Calculated properties

DFT (r2SCAN) gives MnCoRbSe3 in P21/m a mean Bader basin volume (Rb) of 28.0 Å³, a mean Bader basin volume (Co) of 13.2 Å³, a mean Bader basin volume (Mn) of 12.2 Å³ and a mean Bader basin volume (Se) of 33.8 Å³.
DFT (r2SCAN) gives Sn23Co6Ho7 in P-3m1 a mean Bader basin volume (Ho) of 17.1 Å³, a mean Bader basin volume (Co) of 15.7 Å³ and a mean Bader basin volume (Sn) of 25.1 Å³.
r²SCAN+rVV10 gives C9H18N2O2 in P-1 a mean Bader basin volume (C) of 7.8 Å³, a mean Bader basin volume (H) of 6.4 Å³, a mean Bader basin volume (O) of 16.1 Å³ and a mean Bader basin volume (N) of 13.4 Å³.
DFT (r2SCAN) gives Sc8CO3S3 in R-3m a mean Bader basin volume (Sc) of 11.7 Å³, a mean Bader basin volume (C) of 17.2 Å³, a mean Bader basin volume (O) of 13.2 Å³ and a mean Bader basin volume (S) of 23.4 Å³.
DFT (r2SCAN) gives PbP2O6 in P21/c a mean Bader basin volume (Pb) of 21.8 Å³, a mean Bader basin volume (P) of 2.9 Å³ and a mean Bader basin volume (O) of 16.3 Å³.
DFT (r2SCAN) gives MoAl2O6 in P42/mnm a mean Bader basin volume (Al) of 3.2 Å³, a mean Bader basin volume (Mo) of 8.2 Å³ and a mean Bader basin volume (O) of 11.9 Å³.
DFT (r2SCAN) predicts that HfFe8Al3 in P3m1 has a mean Bader basin volume (Hf) of 13.5 Å³, a mean Bader basin volume (Fe) of 14.1 Å³ and a mean Bader basin volume (Al) of 10.6 Å³.
DFT (r2SCAN) predicts that AmK2F6 in Immm has a mean Bader basin volume (K) of 18.7 Å³, a mean Bader basin volume (Am) of 15.1 Å³ and a mean Bader basin volume (F) of 15.4 Å³.
DFT (r2SCAN) predicts that CaIrGa4 in Pmma has a mean Bader basin volume (Ca) of 13.8 Å³, a mean Bader basin volume (Ir) of 23.0 Å³ and a mean Bader basin volume (Ga) of 18.2 Å³.
DFT (r2SCAN) gives SnHgMgS4 in Imma a mean Bader basin volume (Mg) of 5.6 Å³, a mean Bader basin volume (Hg) of 25.0 Å³, a mean Bader basin volume (Sn) of 15.0 Å³ and a mean Bader basin volume (S) of 27.8 Å³.
r²SCAN+rVV10 predicts that Ca5Bi2 in C2/c has a mean Bader basin volume (Ca) of 24.4 Å³ and a mean Bader basin volume (Bi) of 61.7 Å³.
DFT (r2SCAN) predicts that Hf3AlCN in P-3m1 has a mean Bader basin volume (Hf) of 13.3 Å³, a mean Bader basin volume (Al) of 23.0 Å³, a mean Bader basin volume (C) of 13.4 Å³ and a mean Bader basin volume (N) of 12.1 Å³.